Calculated properties

HSE06 on r2SCAN geometries run on amorphous In-Ga-Zn-O (In:Ga:Zn = 2:3:1), O atom (bonded to 3 In and 1 Zn; 2.93 Å from the defect) at an O vacancy (charge 0; the missing O was bonded to 1 In and 2 Ga; nearest metals In at 1.3 Å, Ga at 1.8 Å, Ga at 2.4 Å, In at 3.3 Å and Zn at 3.5 Å) (remark: such values missed their lab check; a learned potential made the glass) finished: ¹⁷O QCC (C_Q) = -3.07 MHz
r2SCAN run on amorphous GaZnO_x (Ga/Zn = 5/1), O atom (bonded to 4 Ga; 2.79 Å from the defect) at an O vacancy (charge 0; the missing O was bonded to 3 Ga; nearest metals Ga at 1.5 Å, Ga at 1.5 Å, Ga at 2.4 Å, Ga at 2.9 Å and Ga at 3.3 Å) (remark: such values missed their lab check; a learned potential made the glass) finished: ¹⁷O QCC (C_Q) = -2.37 MHz, asymmetry parameter of the nuclear quadrupole interaction = 0.67